Q: What does r2SCAN+rVV10 give for Ba2CaWO6(001) on top of hexagonal CuAlO2(10-10)?
A: The work of separation is 1.03 J/m2, the shortest nearest-neighbor distance across the interface is 1.89 angstrom and the interfacial dipole is -1.20 eV.